Calculated properties

| Crystal | Space group | Functional | Result |
|---|---|---|---|
| Rb2TeSe3 | P2_13 | r2SCAN+rVV10 | E_form -0.8 eV/atom |
| ZrSr3Ge2O9 | P-3m1 | r2SCAN | calculated energy gap 3.3 eV |
| Os2GaAl3 | C2 | r2SCAN+rVV10 | magnetic moment per atom 0.0 μ_B/atom |
| MoNbBC | Cmcm | r2SCAN | E_form -0.6 eV/atom |